| compound | case | functional | O–Hf bond length to the surface before the recoil [Å] | d(O-H) within the group, prior to the kick [Å] | total QTAIM charge of the group prior to recoil [e] | Bader effective charge of the struck oxygen atom before momentum transfer [e] | mean Bader charge on the bonded Hf neighbors before the kick [e] |
|---|---|---|---|---|---|---|---|
| hydroxylated monoclinic HfO2(-111), with 2.3 terminal OH, 2.3 bridging OH and 2.3 H2O per nm² | recoil ejection of OH from the surface, kick along the outward normal to the group OH as a whole, which has 1 O-Hf bond to the surface and whose O lies 0.56 Å below the highest atom, 1.31 nm² cell at 0 K | r2SCAN meta-GGA | 2.08 | 0.96 | -0.69 | -1.28 | 2.63 |